DFT results

monoclinic HfO₂, (W_Hf + Sn_Hf) complex, charge +1, spin 1/2, about C1 symmetry, nucleus: W with 7 O at 1.93 to 2.21 Å, part of the defect and with the most spin by r2SCAN on HSE06 geometries (remark: transition-metal guests' couplings missed their lab check; the orbital term is left out, and may be large; the isotropic part lacks core polarization; in a test radical the isotropic part was over 25% off the all-electron value) -> axial ¹⁸³W hyperfine coupling b (A∥ = a + 2b) 33.9 MHz